Computed values

Within ωB97X-D3(BJ), the reactant complex of the gas-phase protolysis Cu(iPr-amd) + HCOOH → Cu(HCOO) + HiPr-amd (singlet; HiPr-amd: N,N'-diisopropylacetamidine, iPr-amd: N,N'-diisopropylacetamidinate) is found to have an interatomic distance R(Cu-N) for the bond cleaved during the reaction of 1.84 Å, a Cu-N MBO (bond broken on reaction) of 0.83, an interatomic distance R(H-O) for the bond cleaved during the reaction of 0.98 Å, a H-O MBO (bond broken on reaction) of 0.90, a Cu–O separation for the bond created by the reaction of 1.93 Å and a Mayer bond order of the Cu–O bond formed in the reaction of 0.45. Within DD-r2SCAN, a Mo-on-Zr substitution in baddeleyite (zirconium dioxide) (spin magnetic moments of 2 and 3 μB in charge states 0 and -1, respectively) is found to have a mass-weighted structural difference ΔQ = (Σ mi ΔR_i²)^½ between charge states 0 and -1 of 2.96 amu^½ Å and a maximum ionic displacement between the 0 and -1 charge states of 0.32 Å. the gas-phase ion-pair formation e⁻ + MoMe(CO)3 → MoMe(CO)2⁻ + CO⁺ + e⁻ was studied in B2GP-PLYP-D3(BJ)//ωB97X-D3(BJ) (remark: not checked against measurements; a ground state's spin is unsure), where its thermochemical threshold at 0 K equals 14.14 eV. Cl_i diffusion in tantalum nitride (P-62m) (at rest Cl takes a site of N and pushes that atom out, in the fastest direction, nearly isotropic, under 1 bar of Cl2, as if the solution stayed dilute and no compound formed) was studied in PBEsol + harmonic transition-state theory on rescaled r2SCAN geometries and vibrations (remark: not checked against measurements; the small cell strains the interstitial, raising its energy; the small cell strains the saddle, raising its energy; one saddle of the network is mostly a move of host atoms, with an assumed prefactor; a lower path may have been missed), where its log₁₀ of the permeability Φ (atoms m⁻¹ s⁻¹) at 100 °C equals -121.1, its log₁₀ of the permeability Φ (atoms m⁻¹ s⁻¹) at 400 °C equals -59.2 and its log₁₀ of the permeability Φ (atoms m⁻¹ s⁻¹) at 800 °C equals -30.5. Within HSE06-D3(BJ)//r2SCAN+rVV10, the reaction O-H* + HfCp(NMe2)3 → O-Hf(C5H5)(NMe2)2* + HNMe2 (HfCp(NMe2)3 = (cyclopentadienyl)tris(dimethylamido)hafnium) at a full inhibitor layer of 3-hexyne (bound by hexyne + H* → C6H11*; 2.5 per nm²), less one molecule per cell, on non-crystalline HfO2 with 6.7 surface OH groups per square nanometer (1.19 nm² supercell) (remark: not checked against measurements; a spectator ligand has slipped on or left its metal; one patch of a glass that a learned potential made) is found to have an E(adsorbed products) − E(separated reactants) of -1.07 eV. Cl⁻ coordination to aqueous [GaCl3(H2O)] forming [GaCl4]⁻ with loss of H2O was studied in ωB97M-V/SMD//B3LYP-D4 with no outer waters (remark: this method missed its lab check; the method's mean absolute error on like measurements is 8.1 log units), where its log10 K_assoc at T = 25 °C equals 12.4 and its ΔG°_rxn(25 °C) equals -70.8 kJ/mol. Within RPBE, a threefold-coordinated Ge with two Si and one Ge neighbours and an unpaired dangling bond, near SiO2 on relaxed Si0.5Ge0.5(001) (0.5 Å into the Si0.5Ge0.5 from interface 2, total charge 0, reaction: Ge• + H2 → Ge-H + H) (remark: one path at one site in one model; the released atom ends up bonded, not free; the reactants have a lower arrangement; the same calculation in HSE06 missed its lab check) is found to have an EIS relative to neutral DB + H2(g) of 0.99 eV. the neutral complex [SrCl(OH)(H2O)5] in water (distorted pentagonal bipyramidal, singlet) was studied in B3LYP-D4/C-PCM with no outer waters, where its length of the O–H bond to the most positive H atom equals 0.970 Å, its zero-point energy equals 338.0 kJ/mol and its coordination number of the Sr center equals 7.